DFT results

Task: estimate the r²SCAN+DMFT at 600 K with J = 1.2 eV and a fixed double counting result for intermetallic HfFeAl (space group Cmcm) (j: 1.2, double counting: fixed, bands: r2scan, kelvin: 600).
Answer: change in resistivity ρ on lowering the assumed scattering rate from Γ to Γ/10 12 %, paramagnetic-state power factor at 600 K from dynamical mean-field theory 0.0 μW/(cm K²) and electronic thermal conductivity κe in the paramagnetic state at 600 K from DMFT 11.5 W/(m·K)

Q: What does r²SCAN+DMFT at 600 K with a fixed double counting give for HfMn (space group Fd-3m)?
A: The change in resistivity ρ on lowering the assumed scattering rate from Γ to Γ/10 is 24 %, the paramagnetic-state power factor at 600 K from dynamical mean-field theory is 0.0 μW/(cm K²) and the κe (DMFT, 600 K) is 10.95 W/(m·K).

Task: estimate the r²SCAN+DMFT at 600 K with U = 12 eV result for NiOsO4 (space group Cmmm) (u: 12.0, double counting: following, bands: r2scan, kelvin: 600).
Answer: change in resistivity ρ on lowering the assumed scattering rate from Γ to Γ/10 27 %, paramagnetic-state power factor at 600 K from dynamical mean-field theory 0.1 μW/(cm K²) and electronic thermal conductivity κe in the paramagnetic state at 600 K from DMFT 3.5 W/(m·K)

Q: What does r²SCAN+DMFT at 600 K with a fixed double counting give for intermetallic Fe3Ni5 (space group Cmmm)?
A: The change in resistivity ρ on lowering the assumed scattering rate from Γ to Γ/10 is 6 %, the paramagnetic-state power factor at 600 K from dynamical mean-field theory is 1.1 μW/(cm K²) and the electronic thermal conductivity κe in the paramagnetic state at 600 K from DMFT is 17.8 W/(m·K).

Task: estimate the PBEsol+DMFT at 300 K with a fixed double counting result for Sr2MnRuO6 (space group I4/m) (double counting: fixed, bands: pbesol, kelvin: 300).
Answer: change in resistivity ρ on lowering the assumed scattering rate from Γ to Γ/10 6 %, paramagnetic-state power factor at 300 K from dynamical mean-field theory 0.9 μW/(cm K²) and electronic thermal conductivity κe in the paramagnetic state at 300 K from DMFT 1.7 W/(m·K)

Task: estimate the r²SCAN+DMFT at 600 K with a fixed double counting result for intermetallic Sc2ZrCo9 (space group R-3m).
Answer: change in resistivity ρ on lowering the assumed scattering rate from Γ to Γ/10 58 %

Q: What does r²SCAN+DMFT at 600 K with a fixed double counting give for Fe2Si (diiron silicide) (space group P-3m1)?
A: The change in resistivity ρ on lowering the assumed scattering rate from Γ to Γ/10 is 11 %, the paramagnetic-state power factor at 600 K from dynamical mean-field theory is 3.0 μW/(cm K²) and the κe (DMFT, 600 K) is 6.82 W/(m·K).

Task: estimate the r²SCAN+DMFT at 600 K with a fixed double counting result for tetragonal iron hemiboride.
Answer: change in resistivity ρ on lowering the assumed scattering rate from Γ to Γ/10 18 % and electronic thermal conductivity κe in the paramagnetic state at 600 K from DMFT 19.3 W/(m·K)

Task: estimate the r²SCAN+DMFT at 600 K with a fixed double counting result for Tb2Fe3Al (space group R-3m).
Answer: change in resistivity ρ on lowering the assumed scattering rate from Γ to Γ/10 14 % and electronic thermal conductivity κe in the paramagnetic state at 600 K from DMFT 13.8 W/(m·K)

Task: estimate the r²SCAN+DMFT at 600 K with J = 0.2 eV result for cubic perovskite SrCrO3 (space group Pm-3m) (j: 0.2, double counting: following, bands: r2scan, kelvin: 600).
Answer: change in resistivity ρ on lowering the assumed scattering rate from Γ to Γ/10 59 %

Task: estimate the r²SCAN+DMFT at 600 K with a fixed double counting result for YTi2Fe9 (space group P4/mbm) (double counting: fixed, bands: r2scan, kelvin: 600).
Answer: change in resistivity ρ on lowering the assumed scattering rate from Γ to Γ/10 12 %, paramagnetic-state power factor at 600 K from dynamical mean-field theory 0.0 μW/(cm K²) and electronic thermal conductivity κe in the paramagnetic state at 600 K from DMFT 13.1 W/(m·K)

Task: estimate the r²SCAN+DMFT at 600 K with a fixed double counting result for Fe8Al2Ge (space group C2/m).
Answer: change in resistivity ρ on lowering the assumed scattering rate from Γ to Γ/10 2 %, paramagnetic-state power factor at 600 K from dynamical mean-field theory 0.4 μW/(cm K²) and electronic thermal conductivity κe in the paramagnetic state at 600 K from DMFT 9.3 W/(m·K)